Computed values

At the r²SCAN+rVV10 level, a full inhibitor layer of pyridine (bound by pyridine → C5H4N* + ½ H2) on bare W(110) surface (1.48 nm² surface unit cell, packing density 4.7 molecules/nm²) shows a mean N–W bond distance between adsorbate and surface of 2.21 Å, a mean C–W bond distance between adsorbate and surface of 2.31 Å, a Bader charge of the largest adsorbed moiety of a molecule, averaged over the molecules of -0.88 e and a change in the cell's dipole moment from the uninhibited surface (positive if its positive end points outward) of 1.81 e Å.